the interface of β-Si3N4 on Si(111) was studied in DFT-r2SCAN (remark: an idealized interface; this method failed its lab check), where its barrier height for holes going from Si<sub>3</sub>N<sub>4</sub> to Si equals -1.01 eV and its barrier height for electrons going from Si to Si<sub>3</sub>N<sub>4</sub> equals 3.31 eV.